formula  space group  case  method  remark  total magnetic moment per atom [μ_B/atom]
Cr2PAs  Pmn21  uniaxially strained by +3% along [010], zero transverse strain  TPSS  -  0.50
Fe5Co3Pt2  P4/mmm  -  GGA-PBE  -  2.02
Fe2Mn  P-3m1  -  DFT-LDA  not the ground state  0.00
WCrO6  P4/mmm  under biaxial strain of -1% in the (001) plane  WC  -  0.02